First-principles data

When the perovskite phase of LaAlO3 ((001) film at +2% biaxial strain, space group Imma, pseudocubic axes a ≤ b) is calculated with DFT (PBEsol) (remark: the same calculation in r2SCAN+rVV10 missed its lab check; r2SCAN+rVV10 missed a lab check of how strain shifts anatase's soft mode), the frequency of the a-polarised soft phonon is 144 1/cm, the soft phonon frequency for polarization along b is 144 1/cm, the soft-mode frequency along the c axis is 169 1/cm, the a-axis soft-mode contribution normalized to the a-axis ionic dielectric constant is 0.49, the proportion of the ionic dielectric response along b arising from the soft phonon is 0.49 and the soft-mode share of the c-axis lattice permittivity is 0.79. We ran r²SCAN+rVV10 on Sn-doped rutile TiO2 (1 Sn replacing Ti in 8 formula units) ((101) film clamped to the lattice of IrO2, space group P-1, the ideal rutile cell's axes) (remark: this method missed its lab check; for one orientation of the dopants; r2SCAN+rVV10 missed a lab check of how strain shifts anatase's soft mode; undoped rutile TiO2 comes out much too soft) and found that its frequency of the a-polarised soft phonon is 20 1/cm, its soft phonon frequency for polarization along b is 20 1/cm, its soft-mode frequency along the c axis is 20 1/cm, its a-axis soft-mode contribution normalized to the a-axis ionic dielectric constant is 0.92, its proportion of the ionic dielectric response along b arising from the soft phonon is 0.85 and its soft-mode share of the c-axis lattice permittivity is 0.37. We ran DFT-LDA on the perovskite phase of PbTiO3 ((001) film at +1% biaxial strain, space group Amm2, pseudocubic axes a ≤ b) (remark: the same calculation in r2SCAN+rVV10 missed its lab check; the cell is polar, so this may be a frozen ferroelectric's response; r2SCAN+rVV10 missed a lab check of how strain shifts anatase's soft mode) and found that its frequency of the a-polarised soft phonon is 42 1/cm, its soft phonon frequency for polarization along b is 42 1/cm, its soft-mode frequency along the c axis is 60 1/cm, its a-axis soft-mode contribution normalized to the a-axis ionic dielectric constant is 0.89, its proportion of the ionic dielectric response along b arising from the soft phonon is 0.89 and its soft-mode share of the c-axis lattice permittivity is 0.84. When the 4-formula-unit SrTiO3 perovskite supercell with 1 Ba substituted for Sr ((001) film at 0% biaxial strain, space group Pm, pseudocubic axes a ≤ b) is calculated with DFT-LDA (remark: the same calculation in r2SCAN+rVV10 missed its lab check; for one orientation of the dopants; the cell is polar, so this may be a frozen ferroelectric's response; its symmetry isn't settled; r2SCAN+rVV10 missed a lab check of how strain shifts anatase's soft mode; omits the quantum motion that keeps real SrTiO3 non-polar), the frequency of the a-polarised soft phonon is 68 1/cm, the soft phonon frequency for polarization along b is 68 1/cm, the soft-mode frequency along the c axis is 62 1/cm, the a-axis soft-mode contribution normalized to the a-axis ionic dielectric constant is 0.57, the proportion of the ionic dielectric response along b arising from the soft phonon is 0.57 and the soft-mode share of the c-axis lattice permittivity is 0.90. When anatase-type TiO2 with Zr occupying 1 of the Ti sites in 8 formula units ((001) film at 0% biaxial strain, space group P-42m, the ideal anatase cell's axes a ≤ b) is calculated with DFT (PBEsol) (remark: the same calculation in r2SCAN+rVV10 missed its lab check; r2SCAN+rVV10 missed a lab check of how strain shifts anatase's soft mode), the frequency of the a-polarised soft phonon is 88 1/cm, the soft phonon frequency for polarization along b is 88 1/cm, the soft-mode frequency along the c axis is 294 1/cm, the a-axis soft-mode contribution normalized to the a-axis ionic dielectric constant is 0.36, the proportion of the ionic dielectric response along b arising from the soft phonon is 0.36 and the soft-mode share of the c-axis lattice permittivity is 0.46. When RP Ba3Hf2O7 ((001) film at 0% biaxial strain, space group I4/mmm, the ideal Ruddlesden-Popper cell's axes a ≤ b) is calculated with DFT (PBEsol) (remark: the same calculation in r2SCAN+rVV10 missed its lab check; r2SCAN+rVV10 missed a lab check of how strain shifts anatase's soft mode), the frequency of the a-polarised soft phonon is 99 1/cm, the soft phonon frequency for polarization along b is 99 1/cm, the soft-mode frequency along the c axis is 121 1/cm, the a-axis soft-mode contribution normalized to the a-axis ionic dielectric constant is 0.26, the proportion of the ionic dielectric response along b arising from the soft phonon is 0.26 and the soft-mode share of the c-axis lattice permittivity is 0.27. We ran DFT (PBEsol) on the perovskite phase of CaHfO3 ((001) film at -1% biaxial strain, space group P21/m, pseudocubic axes a ≤ b) (remark: the same calculation in r2SCAN+rVV10 missed its lab check; r2SCAN+rVV10 missed a lab check of how strain shifts anatase's soft mode) and found that its frequency of the a-polarised soft phonon is 187 1/cm, its soft phonon frequency for polarization along b is 88 1/cm, its soft-mode frequency along the c axis is 111 1/cm, its a-axis soft-mode contribution normalized to the a-axis ionic dielectric constant is 0.23, its proportion of the ionic dielectric response along b arising from the soft phonon is 0.18 and its soft-mode share of the c-axis lattice permittivity is 0.10. When an anatase TiO2 supercell of 8 formula units with 2 Ti replaced by Y and 1 O vacancy (lowest arrangement found, stress-free, space group P1, the ideal anatase cell's axes a ≤ b) is calculated with DFT-LDA (remark: the same calculation in r2SCAN+rVV10 missed its lab check; the anatase cell is probably only metastable; the anatase cell is partly reconstructed), the frequency of the a-polarised soft phonon is 327 1/cm, the soft phonon frequency for polarization along b is 127 1/cm, the soft-mode frequency along the c axis is 342 1/cm, the a-axis soft-mode contribution normalized to the a-axis ionic dielectric constant is 0.10, the proportion of the ionic dielectric response along b arising from the soft phonon is 0.18 and the soft-mode share of the c-axis lattice permittivity is 0.11. When anatase-type TiO2 with Hf occupying 1 of the Ti sites in 16 formula units (stress-free, space group P-4m2, the ideal anatase cell's axes a ≤ b) is calculated with r²SCAN+rVV10 (remark: this method missed its lab check), the frequency of the a-polarised soft phonon is 236 1/cm, the soft phonon frequency for polarization along b is 236 1/cm, the soft-mode frequency along the c axis is 327 1/cm, the a-axis soft-mode contribution normalized to the a-axis ionic dielectric constant is 0.65, the proportion of the ionic dielectric response along b arising from the soft phonon is 0.65 and the soft-mode share of the c-axis lattice permittivity is 0.36. When rutile-structured TiO2 with 2 aluminum substituted for titanium and 1 missing oxygen atom per 12 formula units (lowest arrangement found, stress-free, space group Pm, the ideal rutile cell's axes a ≤ b) is calculated with DFT (PBEsol) (remark: the same calculation in r2SCAN+rVV10 missed its lab check; the cell is polar, so this may be a frozen ferroelectric's response; undoped rutile TiO2 comes out much too soft), the frequency of the a-polarised soft phonon is 77 1/cm, the soft phonon frequency for polarization along b is 77 1/cm, the soft-mode frequency along the c axis is 32 1/cm, the a-axis soft-mode contribution normalized to the a-axis ionic dielectric constant is 0.15, the proportion of the ionic dielectric response along b arising from the soft phonon is 0.15 and the soft-mode share of the c-axis lattice permittivity is 0.43. When SrTiO3 in the perovskite structure with 1 La and 1 Al substituting for Sr and Ti, respectively, per 4 f.u. (lowest arrangement found, (001) film at +2% biaxial strain, space group P1, pseudocubic axes a ≤ b) is calculated with r²SCAN+rVV10 (remark: this method missed its lab check; functionals disagree on how polar it is; for one orientation of the dopants; the cell is polar, so this may be a frozen ferroelectric's response; r2SCAN+rVV10 missed a lab check of how strain shifts anatase's soft mode; omits the quantum motion that keeps real SrTiO3 non-polar), the frequency of the a-polarised soft phonon is 42 1/cm, the soft phonon frequency for polarization along b is 75 1/cm, the soft-mode frequency along the c axis is 159 1/cm, the a-axis soft-mode contribution normalized to the a-axis ionic dielectric constant is 0.30, the proportion of the ionic dielectric response along b arising from the soft phonon is 0.66 and the soft-mode share of the c-axis lattice permittivity is 0.11. We ran DFT-LDA on RP Ca3Ti2O7 ((001) film at 0% biaxial strain, space group Cmc21, the ideal Ruddlesden-Popper cell's axes a ≤ b) (remark: the same calculation in r2SCAN+rVV10 missed its lab check; the cell is polar, so this may be a frozen ferroelectric's response; r2SCAN+rVV10 missed a lab check of how strain shifts anatase's soft mode) and found that its frequency of the a-polarised soft phonon is 133 1/cm, its soft phonon frequency for polarization along b is 133 1/cm, its soft-mode frequency along the c axis is 222 1/cm, its a-axis soft-mode contribution normalized to the a-axis ionic dielectric constant is 0.18, its proportion of the ionic dielectric response along b arising from the soft phonon is 0.18 and its soft-mode share of the c-axis lattice permittivity is 0.27. When RP Sr4Ti3O10 ((001) film at +1% biaxial strain, space group Fmm2, the ideal Ruddlesden-Popper cell's axes a ≤ b) is calculated with DFT (PBEsol) (remark: the same calculation in r2SCAN+rVV10 missed its lab check; functionals disagree on whether it's polar; the cell is polar, so this may be a frozen ferroelectric's response; its symmetry isn't settled; r2SCAN+rVV10 missed a lab check of how strain shifts anatase's soft mode), the frequency of the a-polarised soft phonon is 67 1/cm, the soft phonon frequency for polarization along b is 67 1/cm, the soft-mode frequency along the c axis is 171 1/cm, the a-axis soft-mode contribution normalized to the a-axis ionic dielectric constant is 0.39, the proportion of the ionic dielectric response along b arising from the soft phonon is 0.39 and the soft-mode share of the c-axis lattice permittivity is 0.30. We ran r²SCAN+rVV10 on a rutile-type TiO2–SiO2 superlattice with (101) interfaces (2 and 1 cation planes in turn, stress-free, space group P21/c, the ideal rutile cell's axes) (remark: this method missed its lab check; undoped rutile TiO2 comes out much too soft) and found that its frequency of the a-polarised soft phonon is 186 1/cm, its soft phonon frequency for polarization along b is 205 1/cm, its soft-mode frequency along the c axis is 225 1/cm, its a-axis soft-mode contribution normalized to the a-axis ionic dielectric constant is 0.25, its proportion of the ionic dielectric response along b arising from the soft phonon is 0.66 and its soft-mode share of the c-axis lattice permittivity is 0.46. We ran r²SCAN+rVV10 on CaTiO3 in the perovskite structure with 2 La and 2 Ga substituting for Ca and Ti, respectively, per 8 f.u. (one quasi-random cell, stress-free, space group Pm, pseudocubic axes a ≤ b ≤ c) (remark: this method missed its lab check; the perovskite cell's tilts and polarity may come from its cation order; the cell is polar, so this may be a frozen ferroelectric's response) and found that its frequency of the a-polarised soft phonon is 56 1/cm, its soft phonon frequency for polarization along b is 64 1/cm, its soft-mode frequency along the c axis is 113 1/cm, its a-axis soft-mode contribution normalized to the a-axis ionic dielectric constant is 0.71, its proportion of the ionic dielectric response along b arising from the soft phonon is 0.86 and its soft-mode share of the c-axis lattice permittivity is 0.12. When an anatase cell of 8 TiO2 units in which phosphorus replaces 1 of the titanium atoms and nitrogen replaces 1 of the oxygen atoms (lowest arrangement found, stress-free, space group P1, the ideal anatase cell's axes a ≤ b) is calculated with DFT (PBEsol) (remark: the same calculation in r2SCAN+rVV10 missed its lab check; the cell is polar, so this may be a frozen ferroelectric's response), the frequency of the a-polarised soft phonon is 127 1/cm, the soft phonon frequency for polarization along b is 105 1/cm, the soft-mode frequency along the c axis is 314 1/cm, the a-axis soft-mode contribution normalized to the a-axis ionic dielectric constant is 0.11, the proportion of the ionic dielectric response along b arising from the soft phonon is 0.12 and the soft-mode share of the c-axis lattice permittivity is 0.18.